DFT results

According to PET-OMat-S (machine-learned potential), Zn substituting for Co (7-fold site) in Co9S8 (I4/mmm) (1 in 18) has a ΔE_sub of 0.73 eV.
At the PBE level, the point defect N_O (site 1 of 2) in Mg2O4Si (P-3m1) (1/24 substitution) (remark: doubtful: it includes the strain energy of another functional's geometry) shows a ΔE_sub of 5.69 eV.
At the PBEsol level, the point defect Pd_Sn (site 2 of 3) in HfO8Sn3 (Pmmm) (1/6 substitution) shows a ΔE_sub of 4.32 eV.
At the PET-OMat-S (machine-learned potential) level, the point defect Pd_Ir (site 1 of 2) in HfIr2Si4Ti (Pm) (1/8 substitution) shows a ΔE_sub of -0.10 eV.
According to PBEsol, the point defect F_O in Cu3InO2 (R-3m) (1/8 substitution) has a ΔE_sub of -0.38 eV.
According to MACE-MPA-0 (machine-learned potential), the point defect Ta_W in NbSe2Te2W (P-6m2) (1/4 substitution) (remark: doubtful: it includes the strain energy of another functional's geometry) has a ΔE_sub of -0.43 eV.
According to r2SCAN+rVV10, the point defect Bi_Te (site 1 of 4) in Cd5SeTe4 (R3m) (1/16 substitution) (remark: doubtful: it includes the strain energy of another functional's geometry) has a ΔE_sub of 2.02 eV.
According to PBE, the point defect Pb_Al in AlInSb2 (R3m) (1/7 substitution) (remark: doubtful: it includes the strain energy of another functional's geometry) has a ΔE_sub of 0.89 eV.
At the PBEsol level, the point defect Te_As (site 6 of 7) in Al3As7Ga4 (P1) (1/14 substitution) (remark: doubtful: it includes the strain energy of another functional's geometry) shows a ΔE_sub of 1.00 eV.
At the MACE-MPA-0 (machine-learned potential) level, the point defect As_Se (next to 3 Mo) in MoSe4Ta (P-6m2) (1/16 substitution) (remark: doubtful: it includes the strain energy of another functional's geometry) shows a ΔE_sub of 1.41 eV.
At the MACE-MPA-0 (machine-learned potential) level, As substituting for N in wurtzite AlN (P63mc) (1 in 18) shows a ΔE_sub of 5.01 eV.
At the MACE-MPA-0 (machine-learned potential) level, the point defect Mo_Nb in NbNi3 (Pmmn) (1/8 substitution) shows a ΔE_sub of 0.82 eV.
At the PET-OMat-S+D3(BJ) (machine-learned potential) level, the point defect Se_P (site 1 of 2) in Ga3PSb2 (P3m1) (1/6 substitution) shows a ΔE_sub of -0.18 eV.
At the PW91 level, the point defect Sr_Na (11-fold site) in hexagonal Na3Sb (1/18 substitution) shows a ΔE_sub of -0.05 eV.
At the r2SCAN+rVV10 level, Cl substituting for Se (6-fold site) in Sb4Se3Te3 (P-1) (1 in 9) (remark: doubtful: it includes the strain energy of another functional's geometry) shows a ΔE_sub of -0.42 eV.
At the SevenNet-0 (machine-learned potential) level, the point defect S_Cl in Cl3La (P-3) (1/18 substitution) shows a ΔE_sub of 2.42 eV.